{"formula": "KGeCl3 (potassium trichlorogermanate)", "sg": "P-1, #2", "case": "neutral missing Cl atom (4-fold site), 30-atom cell", "xc": "hybrid DFT (HSE06)", "average outward breathing displacement of the defect's nearest neighbours [Å]": 0.747, "largest host-atom relaxation distance [Å]": 0.758}
{"formula": "ZrSHCl", "sg": "R3m, #160", "case": "neutral missing S atom, 28-atom cell", "xc": "r2SCAN+D3(BJ)", "average outward breathing displacement of the defect's nearest neighbours [Å]": -0.067, "largest host-atom relaxation distance [Å]": 0.192}
{"formula": "Ti-Ta-Co-Pt compound TiTaCo4Pt2", "sg": "Pmm2, #25", "case": "neutral missing Co atom (site 1 of 4), 32-atom cell", "xc": "DFT (r2SCAN)", "remark": "doubtful", "average outward breathing displacement of the defect's nearest neighbours [Å]": -0.003, "largest host-atom relaxation distance [Å]": 0.062}
{"formula": "skutterudite LaOs4As12", "case": "neutral missing Os atom, 34-atom cell", "xc": "DFT (r2SCAN)", "average outward breathing displacement of the defect's nearest neighbours [Å]": -0.014, "largest host-atom relaxation distance [Å]": 0.032}
{"formula": "La-Ir-Co-Al compound LaIr2CoAl4", "sg": "R-3m, #166", "case": "neutral missing Al atom (4-fold site), 32-atom cell", "xc": "DFT (r2SCAN)", "average outward breathing displacement of the defect's nearest neighbours [Å]": -0.032, "largest host-atom relaxation distance [Å]": 0.148}
{"formula": "ordered Sn0.125Ge0.125Si0.75", "sg": "P3m1, #156", "case": "neutral antisite Ge on the Sn sublattice, 32-atom cell", "xc": "DFT (r2SCAN)", "average outward breathing displacement of the defect's nearest neighbours [Å]": -0.122, "largest host-atom relaxation distance [Å]": 0.147}
{"formula": "B3P2Sb", "sg": "P3m1, #156", "case": "neutral antisite B on the P sublattice (site 4 of 4), 48-atom cell", "xc": "DFT (r2SCAN)", "average outward breathing displacement of the defect's nearest neighbours [Å]": -0.145, "largest host-atom relaxation distance [Å]": 0.173}
{"formula": "Zr-Mn-Rh compound ZrMnRh2", "sg": "P4/mmm, #123", "case": "neutral antisite Rh on the Mn sublattice, 32-atom cell", "xc": "DFT (PBEsol)", "remark": "not the ground state", "average outward breathing displacement of the defect's nearest neighbours [Å]": -0.010, "largest host-atom relaxation distance [Å]": 0.166}
{"formula": "ordered InP0.5Sb0.5", "sg": "P-1, #2", "case": "neutral antisite P on the In sublattice (next to 1 P and 4 Sb), 36-atom cell", "xc": "DFT (r2SCAN)", "average outward breathing displacement of the defect's nearest neighbours [Å]": -0.146, "largest host-atom relaxation distance [Å]": 0.848}
{"formula": "ordered In0.5Ga0.5Se0.75Te0.25", "sg": "P3m1, #156", "case": "neutral antisite Ga on the In sublattice (site 1 of 4), 48-atom cell", "xc": "r2SCAN+D3(BJ)", "average outward breathing displacement of the defect's nearest neighbours [Å]": -0.156, "largest host-atom relaxation distance [Å]": 0.165}
{"formula": "BaPt2Au3", "sg": "P6/mmm", "case": "neutral Pt vacancy, 36-atom cell", "xc": "DFT (r2SCAN)", "average outward breathing displacement of the defect's nearest neighbours [Å]": -0.037, "largest host-atom relaxation distance [Å]": 0.074}
{"formula": "Ca2AgGa3Al4", "sg": "P-4m2", "case": "neutral Ag-on-Ca antisite, 30-atom cell", "xc": "DFT (r2SCAN)", "average outward breathing displacement of the defect's nearest neighbours [Å]": 0.006, "largest host-atom relaxation distance [Å]": 0.139}
{"formula": "Hf-Rh-Ga compound HfRh2Ga", "sg": "P4/mmm, #123", "case": "neutral missing Hf atom, 32-atom cell", "xc": "DFT (r2SCAN)", "average outward breathing displacement of the defect's nearest neighbours [Å]": -0.044, "largest host-atom relaxation distance [Å]": 0.143}
{"formula": "rubidium thallium sulfide RbTlS", "sg": "R3m, #160", "case": "neutral antisite Tl on the Rb sublattice, 36-atom cell", "xc": "hybrid DFT (HSE06)", "average outward breathing displacement of the defect's nearest neighbours [Å]": 0.021, "largest host-atom relaxation distance [Å]": 0.158}
{"formula": "Cu2Ge", "sg": "P4/nmm", "case": "neutral Cu vacancy (12-fold site), 24-atom cell", "xc": "DFT (r2SCAN)", "average outward breathing displacement of the defect's nearest neighbours [Å]": -0.047, "largest host-atom relaxation distance [Å]": 0.105}
{"formula": "ordered Ta0.0625Nb0.9375", "sg": "Cmmm, #65", "case": "neutral antisite Ta on the Nb sublattice (site 2 of 7), 32-atom cell", "xc": "DFT (r2SCAN)", "average outward breathing displacement of the defect's nearest neighbours [Å]": 0.007, "largest host-atom relaxation distance [Å]": 0.023}
{"formula": "Sc5Rh4Sn", "sg": "P4/mmm", "case": "neutral Rh-on-Sn antisite, 40-atom cell", "xc": "DFT (r2SCAN)", "average outward breathing displacement of the defect's nearest neighbours [Å]": -0.067, "largest host-atom relaxation distance [Å]": 0.117}
{"formula": "ordered YHf0.5Zr0.5N2", "sg": "P2/m, #10", "case": "neutral antisite Hf on the Y sublattice (site 2 of 2), 32-atom cell", "xc": "DFT (r2SCAN)", "average outward breathing displacement of the defect's nearest neighbours [Å]": -0.087, "largest host-atom relaxation distance [Å]": 0.089}
{"formula": "HBiSe2O6", "sg": "Cmc21", "case": "neutral O vacancy (site 3 of 4), 60-atom cell", "xc": "rVV10", "average outward breathing displacement of the defect's nearest neighbours [Å]": -0.271, "largest host-atom relaxation distance [Å]": 1.332}
{"formula": "WP2", "sg": "C2/m", "case": "neutral P-on-W antisite, 36-atom cell", "xc": "DFT (r2SCAN)", "average outward breathing displacement of the defect's nearest neighbours [Å]": 0.053, "largest host-atom relaxation distance [Å]": 0.128}
{"formula": "ordered Sn0.25Ge0.6875Si0.0625", "sg": "P3m1, #156", "case": "neutral missing Sn atom (site 2 of 4), 48-atom cell", "xc": "DFT (r2SCAN)", "average outward breathing displacement of the defect's nearest neighbours [Å]": -0.567, "largest host-atom relaxation distance [Å]": 0.579}
{"formula": "titanium platinum sulfide TiPt4S10", "sg": "P-3m1, #164", "case": "neutral missing Pt atom (site 1 of 2), 45-atom cell", "xc": "r2SCAN+D3(BJ)", "average outward breathing displacement of the defect's nearest neighbours [Å]": 0.129, "largest host-atom relaxation distance [Å]": 0.278}
{"formula": "NbW3S6Te2", "sg": "Cm, #8", "case": "neutral missing S atom (site 2 of 6), 24-atom cell", "xc": "r2SCAN+D3(BJ)", "average outward breathing displacement of the defect's nearest neighbours [Å]": -0.057, "largest host-atom relaxation distance [Å]": 0.103}
{"formula": "Y-Fe-Al-Sn compound Y3FeAl3Sn2", "sg": "P-62m, #189", "case": "neutral antisite Y on the Al sublattice, 27-atom cell", "xc": "DFT (r2SCAN)", "average outward breathing displacement of the defect's nearest neighbours [Å]": 0.084, "largest host-atom relaxation distance [Å]": 0.115}
{"formula": "La3ScNi8", "sg": "Cm", "case": "neutral Ni vacancy (site 1 of 4), 36-atom cell", "xc": "DFT (r2SCAN)", "average outward breathing displacement of the defect's nearest neighbours [Å]": 0.118, "largest host-atom relaxation distance [Å]": 0.631}
{"formula": "Ir-Co-Al compound IrCo3Al4", "sg": "P4/mmm, #123", "case": "neutral antisite Al on the Co sublattice (site 3 of 3), 32-atom cell", "xc": "DFT (PBEsol)", "average outward breathing displacement of the defect's nearest neighbours [Å]": 0.100, "largest host-atom relaxation distance [Å]": 0.102}
{"formula": "magnesium tantalum aluminum boride Mg2TaAlB8", "sg": "P6/mmm, #191", "case": "neutral missing Al atom, 48-atom cell", "xc": "DFT (r2SCAN)", "average outward breathing displacement of the defect's nearest neighbours [Å]": -0.019, "largest host-atom relaxation distance [Å]": 0.094}
{"formula": "Mg-Rh-Ni compound MgRh2Ni", "sg": "I-4m2, #119", "case": "neutral missing Rh atom (site 2 of 2), 32-atom cell", "xc": "DFT (r2SCAN)", "average outward breathing displacement of the defect's nearest neighbours [Å]": -0.031, "largest host-atom relaxation distance [Å]": 0.238}
{"formula": "NbSe2ICl", "sg": "P-1", "case": "neutral Cl vacancy, 30-atom cell", "xc": "r2SCAN+D3(BJ)", "average outward breathing displacement of the defect's nearest neighbours [Å]": 0.180, "largest host-atom relaxation distance [Å]": 0.305}
{"formula": "Ti-Rh-Cu-Sn compound TiRhCuSn", "sg": "F-43m, #216", "case": "neutral missing Cu atom, 32-atom cell", "xc": "DFT (r2SCAN)", "average outward breathing displacement of the defect's nearest neighbours [Å]": -0.059, "largest host-atom relaxation distance [Å]": 0.066}
{"formula": "LaBi3Fe4O12", "sg": "Pm", "case": "neutral Bi vacancy (site 2 of 3), 40-atom cell", "xc": "DFT (r2SCAN)", "average outward breathing displacement of the defect's nearest neighbours [Å]": 0.245, "largest host-atom relaxation distance [Å]": 0.547}
{"formula": "Ir-Pd-In compound IrPd3In4", "sg": "P4/mmm, #123", "case": "neutral missing In atom (next to 6 In and 8 Pd), 32-atom cell", "xc": "DFT (r2SCAN)", "average outward breathing displacement of the defect's nearest neighbours [Å]": -0.015, "largest host-atom relaxation distance [Å]": 0.110}